Computed values

At the r²SCAN level, a neutral vacancy on the Ge sublattice (VGe) (site 1 of 5) in ordered Ge₂.₅Si₂.₅C in P1 (48-atom supercell) shows an average DOS within approximately ±0.4 eV of the Fermi level of 0.133 states/eV per atom.
At the MS1 level, Ga₂Os₂LaC in P4/mmm shows an average DOS within approximately ±0.4 eV of the Fermi level of 0.469 states/eV per atom.
According to r²SCAN, a neutral vacancy on the Co sublattice (VCo) (next to 1 Co, 2 Fe, 7 Ni and 2 Pd) in Ni₉PdCo₃Fe₃ in Pm (32-atom supercell) has an average DOS within approximately ±0.4 eV of the Fermi level of 0.785 states/eV per atom, a spin polarization P close to the Fermi level of -65.54 %, a net spin magnetisation per cell of 40.66 Bohr magnetons and a highest spin magnetic moment among all atomic sites of 3.152 Bohr magnetons.
At the BEEF-vdW level, a neutral Ge-on-Ni antisite defect (GeNi) (11-fold site) in Ni₃HfGe₂ in P6₃/mmc (36-atom supercell) shows an average DOS within approximately ±0.4 eV of the Fermi level of 0.504 states/eV per atom.
According to HISS, Zn substituting for Pt (ZnPt) in PdPtHf₄ in P4/mmm (substituted fraction x = 1/4) has an average DOS within approximately ±0.4 eV of the Fermi level of 0.495 states/eV per atom.
According to vdW-DF-cx, Hg substituting for In (HgIn) in ordered In₀.₅Ga₀.₅Sb in C222 (substituted fraction x = 1/8) has an average DOS within approximately ±0.4 eV of the Fermi level of 0.392 states/eV per atom.
According to mBEEF, RuNbK₂O₆ in Fm3̄m has an average DOS within approximately ±0.4 eV of the Fermi level of 0.505 states/eV per atom.
At the r²SCAN level, Mn substituting for Pt (MnPt) (next to 8 Al, 2 Cu and 1 Pt) in Al₆CuNiPt₂ in Cm (substituted fraction x = 1/6) shows an average DOS within approximately ±0.4 eV of the Fermi level of 0.281 states/eV per atom.
According to HSE06+D3(BJ), the neutral Sb self-interstitial (Sbᵢ) in Sb₈Te₃ in C2/m (33-atom supercell) has an average DOS within approximately ±0.4 eV of the Fermi level of 0.229 states/eV per atom.
At the GGA-PBEsol level, Ni substituting for Co (NiCo) (site 2 of 4) in Co₈W₂NbTa in P3m1 (substituted fraction x = 1/24) shows an average DOS within approximately ±0.4 eV of the Fermi level of 1.476 states/eV per atom.
According to MVS, Nb on a lattice site (NbFe) in hcp Fe in P6₃/mmc (substituted fraction x = 1/36) has an average DOS within approximately ±0.4 eV of the Fermi level of 1.075 states/eV per atom, a spin polarization P close to the Fermi level of -70.93 %, a net spin magnetisation per cell of 97.34 Bohr magnetons and a highest spin magnetic moment among all atomic sites of 2.941 Bohr magnetons.
According to r²SCAN, PdAuAgSn2 in P3m1 has an average DOS within approximately ±0.4 eV of the Fermi level of 0.317 states/eV per atom.
At the GGA-PBEsol level, Pd₅PtP in P4/mmm shows an average DOS within approximately ±0.4 eV of the Fermi level of 0.742 states/eV per atom.
At the SOGGA11 level, Sn₄Cu₂Ni in C2/m shows an average DOS within approximately ±0.4 eV of the Fermi level of 0.392 states/eV per atom.
According to r²SCAN, a neutral vacancy on the Mn sublattice (VMn) (8-fold site) in Mn₃WTi₂ in P4/mmm (24-atom supercell) has an average DOS within approximately ±0.4 eV of the Fermi level of 0.576 states/eV per atom, a spin polarization P close to the Fermi level of -31.04 %, a net spin magnetisation per cell of 1.634 Bohr magnetons and a highest spin magnetic moment among all atomic sites of 2.612 Bohr magnetons.
According to DFT-LDA, Nb₄MoTa₃Hf₄ in I4mm has an average DOS within approximately ±0.4 eV of the Fermi level of 1.393 states/eV per atom.
At the r²SCAN level, a neutral Al-on-Pt antisite defect (AlPt) (9-fold site) in Al₆Pt₄Ba in P6̄m2 (33-atom supercell) shows an average DOS within approximately ±0.4 eV of the Fermi level of 0.308 states/eV per atom.
At the HSE level, Ag substituting for Nb in NbRu2Al in Fm-3m (1 in 8) shows an average DOS within approximately ±0.4 eV of the Fermi level of 0.225 states/eV per atom.
At the MS1 level, W substituting for Pt (WPt) (site 1 of 2) in AlPt₃ in I4/mcm (doped with 16.7% tungsten) shows an average DOS within approximately ±0.4 eV of the Fermi level of 0.820 states/eV per atom.
According to GGA-PBEsol, a neutral vacancy on the Mn sublattice (VMn) in MnNb₅ in P4/mmm (24-atom supercell) has an average DOS within approximately ±0.4 eV of the Fermi level of 1.095 states/eV per atom.
At the r²SCAN level, a neutral Fe vacancy in MnFeCo2Ni4 in P4mm (32-atom cell) shows an average DOS within approximately ±0.4 eV of the Fermi level of 0.776 states/eV per atom, a spin polarization P close to the Fermi level of -56.69 %, a net spin magnetisation per cell of 47.96 Bohr magnetons and a highest spin magnetic moment among all atomic sites of 3.628 Bohr magnetons.
According to N12, In₂Ni₃PdZr₂ in P4̄m2 has an average DOS within approximately ±0.4 eV of the Fermi level of 0.710 states/eV per atom.
According to GGA-PBEsol, a neutral Sc-on-Ir antisite (site 3 of 3) in Sc6Ir5Pt in Cmmm (36-atom cell) has an average DOS within approximately ±0.4 eV of the Fermi level of 0.514 states/eV per atom.
At the DFT-LDA level, CuAuAgIn2Sn in Pmm2 shows an average DOS within approximately ±0.4 eV of the Fermi level of 0.339 states/eV per atom and a ΔE_mix vs. P4̄m2 Au₂AgIn₂Sn and P4̄m2 Cu₂AgIn₂Sn of 4.840 meV/atom.